At the HSE06 level, a P dopant on a Mg site (PMg) in cubic MgZn3Se4 [P-43m, #215] (an ordered alloy) shows a P–Se nearest-neighbour bond length for charge +3 of 2.25 Å, a P displacement from the ideal lattice site, charge state +3 of 0.05 Å, a P–Se nearest-neighbour bond length for charge +2 of 2.38 Å, a P displacement from the ideal lattice site, charge state +2 of 0.01 Å, a P–Se nearest-neighbour bond length for charge +1 of 2.50 Å and a P displacement from the ideal lattice site, charge state +1 of 0.00 Å.